{"compound": "Cu₂HgAl₂S₅", "space_group": "P1, #1", "system": "ordered Cm structure with 37% unlike-atom pairs", "method": "PBEsol", "energy relative to the Cm ordering with 68% unlike pairs [meV/atom]": 98.33}